## C15 LaAl₂, Ga substituting for Al (Ga_Al), on 1 of 16 sublattice sites
DFT-PBEsol results
energy of substitution: -0.21 eV

## MnGa₁₂ (Im3̄, no. 204), Fe substituting for Mn (Fe_Mn), on 1 of 4 sublattice sites
DFT-PBEsol results
remark: doubtful
energy of substitution: -0.22 eV

## CsCl-type CoSi, Ta substituting for Co (Ta_Co), on 1 of 16 sublattice sites
DFT-PBEsol results
remark: doubtful
energy of substitution: 1.47 eV

## Sc₃Si₂ (P4/mbm, no. 127), Al substituting for Si (Al_Si), on 1 of 12 sublattice sites
DFT (LDA) results
remark: doubtful: it includes the strain energy of another functional's geometry
energy of substitution: 1.16 eV

## Ga5AlP4As2 (Pm), N substituting for P (site 1 of 4), 1 in 8
DFT-r2SCAN results
energy of substitution: 1.40 eV

## zircon-type LuVO4 (I41/amd), Cd substituting for V, 1 in 6
DFT-r2SCAN results
energy of substitution: 12.49 eV

## V₃W₃Mo (P1̄, no. 2), Fe substituting for Mo (Fe_Mo), on 1 of 4 sublattice sites
DFT-HSE06 results
remark: doubtful: it includes the strain energy of another functional's geometry
energy of substitution: 1.57 eV

## Sr₄Hf₃ZrO₁₂ (P1̄, no. 2), N substituting for O (N_O) (site 6 of 6), on 1 of 24 sublattice sites
DFT-PBEsol results
energy of substitution: 5.60 eV

## Ti₂Fe₃Sb₂ (R3m, no. 160), Bi substituting for Sb (Bi_Sb) (13-fold site), on 1 of 8 sublattice sites
DFT-HSE06 results
energy of substitution: 1.72 eV

## CdZn₃Si₂O₈ (Imm2, no. 44), Ge substituting for Si (Ge_Si), on 1 of 4 sublattice sites
DFT-HSE06 results
remark: doubtful: it includes the strain energy of another functional's geometry
energy of substitution: 2.76 eV

## Mg2Ge3O8 (P63mc), Zn substituting for Mg (4-fold site), 1 in 4
r2SCAN+D3(BJ)-ATM results
energy of substitution: 2.62 eV

## Cr₃Se₄ (P1̄, no. 2), vanadium substituting for Cr (site 1 of 2), on 1 of 12 sublattice sites
r2SCAN+rVV10 results
remark: doubtful: it includes the strain energy of another functional's geometry
energy of substitution: -0.75 eV

## WMn₄Ru (F4̄3m, no. 216), Ti substituting for W (Ti_W), on 1 of 4 sublattice sites
MS1 results
remark: doubtful: it includes the strain energy of another functional's geometry
energy of substitution: -0.51 eV

## Ga2O3 (R3m), Sn substituting for Ga (5-fold site), 1 in 14
TM results
remark: doubtful: it includes the strain energy of another functional's geometry
energy of substitution: 2.50 eV

## Sr₄Hf₃TiO₁₂ (P1̄, no. 2), F substituting for O (F_O) (site 5 of 6), on 1 of 24 sublattice sites
DFT-PBEsol results
energy of substitution: 0.46 eV

## Ga₄As₃Sb (Pmm2, no. 25), Ge substituting for As (Ge_As) (site 1 of 2), on 1 of 12 sublattice sites
SCAN+rVV10 results
remark: doubtful: it includes the strain energy of another functional's geometry
energy of substitution: 0.92 eV